HSE06@PBE predicts that trigonal GaIn₃Se₄ [P3m1, No. 156] (-1% strain applied along the [112̄0] axis) has a calculated E_g^dir of 1.024 eV. PBEsol gives orthorhombic NaBF₄ an electron effective mass of 0.63 mₑ. LDA gives B2 TiAl [Pm-3m] a formation energy per atom of -0.29 eV atom⁻¹. Measurements on TiAl (P4/mmm) find a formation enthalpy of -75 kJ/mol (298 K). r²SCAN+rVV10 gives AgAu3O2 [R-3m] an atomic volume of 17.4 Å³ per atom. LDA gives Ga3Al2As5 [R3m] a calculated bandgap energy of 0.80 eV. Experimentally, Al0.40Ga0.60As (alloy, F-43m) has a band gap of 1.92 eV (film, 296 K, band-edge photoluminescence peak energy, composition by AES). PBE gives a 2D sheet of SnTaSe₄ (uniaxial Δa/a_0 = +3%, with a the shortest lattice vector) a D(E) averaged from about 0.2 eV below to about 0.2 eV above E_F of 0.448 states/eV per atom, a ΔE vs. the undeformed cell of 5.323 meV/atom and a uniaxial stress as force per unit width (positive for tension) of 1.300 N/m. HSE06@PBE predicts that rhombohedral GaInO₃ [R32, No. 155] (+1.5% shear deformation between [0001] and [11̄00]) (remark: doubtful: the step to a band edge, which was taken from another method's bands, may not hold here) has a calculated bandgap energy of 2.93 eV. In experiments on unstrained GaInO3 (β-Ga2O3 type, C2/m), the band gap is 3.3 eV (approximate). GLLB-SC gives a 2D sheet of GaInSSe (in-plane ε_xx = ε_yy = -1%) an electron effective mass of 0.25 mₑ. PET-OMat-S (machine-learned potential) predicts that monoclinic SnW₂NbSi₅ [Cm, No. 8] has a formation energy per atom of -0.20 eV atom⁻¹. HSE06@PBE predicts that trigonal Zn₅CdS₆ [P3m1, No. 156] (P = 0.5 GPa) has a calculated E_g^dir of 2.657 eV. PBEsol predicts that cubic RbGeI₃ [Pm3̄m, No. 221] (in the CsGeI₃ lattice) has a calculated bandgap energy of 0.28 eV. PBEsol gives TiO2(B) [C2/m] a formation energy per atom of -3.16 eV atom⁻¹. In experiments on TiO2 (tetragonal), the formation enthalpy is -945.4 kJ/mol (298 K).